DFT results

Task: estimate the r²SCAN result for triclinic Ta3CoN (space group P-1, no. 2).
Answer: states at the Fermi level 0.67 per eV per atom

Q: What does r²SCAN give for tetragonal Sc3AuAl2 (space group P4/mmm, no. 123)?
A: The states at the Fermi level is 0.56 per eV per atom.

Q: What does r²SCAN give for hexagonal Sr3Zn2Al4 (space group P-6m2, no. 187)?
A: The states at the Fermi level is 0.51 per eV per atom.

Q: What does r²SCAN give for hexagonal YIr6Ge3Si (space group P-6m2, no. 187)?
A: The states at the Fermi level is 0.32 per eV per atom.

Q: What does r²SCAN give for tetragonal LaRhGeO (space group P4/nmm, no. 129)?
A: The states at the Fermi level is 0.26 per eV per atom.

Q: What does r²SCAN give for Ca2Ag2Au15 (space group R-3m)?
A: The states at the Fermi level is 0.24 per eV per atom.

Q: What does r²SCAN+rVV10 give for BaNi2 (space group P21/m)?
A: The states at the Fermi level is 0.87 per eV per atom.

Q: What does r²SCAN give for cubic Co3Ir (space group Pm-3m, no. 221)?
A: The states at the Fermi level is 0.80 per eV per atom.

Q: What does r²SCAN give for Pb2NiUS5 (space group Cmc21)?
A: The states at the Fermi level is 0.39 per eV per atom.

Task: estimate the r²SCAN result for trigonal YCo2ZnGe2 (space group P-3m1, no. 164).
Answer: states at the Fermi level 0.51 per eV per atom

Q: What does r²SCAN give for monoclinic PdCuSb4 (space group P21/c, no. 14)?
A: The states at the Fermi level is 0.48 per eV per atom.

Task: estimate the r²SCAN+U result for Cu2V6O15 (space group P-1).
Answer: states at the Fermi level 0.14 per eV per atom

Task: estimate the r²SCAN result for tetragonal Zr2Ru5GaB2 (space group P4/mbm, no. 127).
Answer: states at the Fermi level 0.58 per eV per atom

Task: estimate the r²SCAN result for trigonal Sc4In2CN (space group P-3m1, no. 164).
Answer: states at the Fermi level 0.43 per eV per atom

Task: estimate the r²SCAN result for W3Mo (space group Fm-3m).
Answer: states at the Fermi level 0.45 per eV per atom

Task: estimate the r²SCAN result for rhombohedral La2Rh3Cu (space group R-3m, no. 166).
Answer: states at the Fermi level 0.53 per eV per atom

Q: What does r²SCAN give for tetragonal CaRh2P2 (space group I4/mmm, no. 139)?
A: The states at the Fermi level is 0.63 per eV per atom.

Q: What does r²SCAN+U give for triclinic CuV6O15 (space group P-1, no. 2)?
A: The states at the Fermi level is 0.21 per eV per atom.

Q: What does r²SCAN+rVV10 give for rhombohedral La8IrPt3Te4 (space group R-3m, no. 166)?
A: The states at the Fermi level is 0.58 per eV per atom.

Task: estimate the r²SCAN+rVV10 result for NbSeS (space group P-3m1).
Answer: states at the Fermi level 0.39 per eV per atom

Task: estimate the r²SCAN result for Li8Rh4O11 (space group P1).
Answer: states at the Fermi level 0.24 per eV per atom

Task: estimate the r²SCAN result for Ba3Ga2 (space group P63/m).
Answer: states at the Fermi level 0.61 per eV per atom

Task: estimate the r²SCAN result for hexagonal Hf3Pd2PtGa3 (space group P-6, no. 174).
Answer: states at the Fermi level 0.36 per eV per atom

Q: What does r²SCAN give for EuSe2O5 (space group P-1)?
A: The states at the Fermi level is 0.69 per eV per atom.